| formula | space group | case | functional | calculated E_g [eV] |
|---|---|---|---|---|
| In2Ga2SSe3 | P3m1 | +2% biaxial strain in the (0001) plane, other dimensions held | HSE06@PBE | 0.97 |
| AlB3N3P | Pmm2 | - | TPSS | 1.63 |